Computed values

| Compound | Space group | Theory | Result |
|---|---|---|---|
| WReP | Pnma | r2SCAN meta-GGA | net magnetic moment μ 0.0 μ_B/atom |
| tetragonal Tl2CdSiSe4 | I-42m, No. 121 | r2SCAN+rVV10 | minimum optical phonon frequency at q = 0 27 1/cm; highest Γ-point phonon frequency including LO–TO splitting 417 1/cm |
| monoclinic CuGeSe2Br | P21/m, No. 11 | r2SCAN+D4 | E_form -0.3 eV per atom |
| cubic Cs2LiYF6 | Fm-3m, No. 225 | DD-r2SCANH with spin-orbit coupling | calculated band gap 12.6 eV |
| tetragonal CaB2C2 | I4/mcm, No. 140 | HSE06 hybrid DFT | calculated band gap 1.0 eV |
| L12 NbRu3 | - | PBEsol with the coupling to phonons | γ 17.20 mJ/(mol K²) |
| hexagonal LuCuSn | P63mc, No. 186 | PBEsol with the coupling to phonons | γ 1.04 mJ/(mol K²) |
| orthorhombic HoScB4 | Pmmm, No. 47 | r2SCAN meta-GGA | ρ_calc 6.37 g/cc; energy above the convex hull of competing phases 23 meV atom⁻¹; D(E_F) 0.30 per eV per atom |